DFT results

MACE-MPA-0 (machine-learned potential) run on titanium tantalum molybdenum oxide (TiTa2MoO6) [No. 146] (remark: doubtful: it relaxed to a cell whose proportions differ from the given one's by over 8%) finished: C11 = 226.7 GPa, C12 = 203.6 GPa, C13 = 172.9 GPa, C33 = 185.8 GPa, C44 = 20.43 GPa